DFT results

formula, space group, method, density of states within about 0.2 eV of the Fermi energy [states/eV per atom], average v_F [10⁵ m/s], spin polarisation of the electronic states near the Fermi level [%], largest local magnetic moment (spin contribution) [μ_B]
AuMnSi, F-43m, PBEsol, 0.202, 9.795, 97.52, 3.741